Calculated properties

Q: What does rSCAN give for ordered Zr₀.₅Ti₀.₅Si (Pmc2₁, orthorhombic)?
A: The electronic density of states near the Fermi level (within about 0.4 eV) is 0.353 states/eV per atom.

Q: What does PBE give for YbZrSi₂(0 1 0) (Amm2, orthorhombic) (8.2 Å thick film)?
A: The electronic density of states near the Fermi level (within about 0.2 eV) is 0.784 states/eV per atom.